compound, space group, theory, remark, ratio of the largest to the smallest principal lattice thermal conductivity at 300 K in r2SCAN with van der Waals interactions, "lowest directional κ_L at 300 K (r2SCAN, phonon BTE) [W/mK]", "isotropic average of the lattice thermal conductivity tensor at 300 K (Boltzmann transport, r2SCAN meta-GGA) [W/mK]"
CrTeBr, "Pmmn, #59", Boltzmann equation in r²SCAN+rVV10, "without scattering by electrons or spins; metallic, and in good metals electrons carry most of the heat; the lattice part leaves out scattering by electrons, so may be too high", 13.8, 0.95, 6.88